Calculated properties

Compound & Symmetry & System & Functional & Substitutional energy [eV] \\
\hline
AgAl & P2/m & silver-site palladium (PdAg) (next to 10 Ag and 2 Al), substituted fraction x = 1/16 & PBE & -0.7 \\